Computed values

According to r²SCAN+U, LiFe₂SbO₆ (Pmn2₁, orthorhombic) has a volume of 10.7 Å³/atom.
According to HSE06, Pb₂Bi₂O₄Te (C2/m, monoclinic) has a calculated least direct gap of 1.50 eV.
According to PBE, LaZnTl (P63mc) has a formation energy of -0.40 eV/atom.
According to PBE, Cs₂ZnSn₄ (P2/c, monoclinic) has a volume of 47.5 Å³/atom.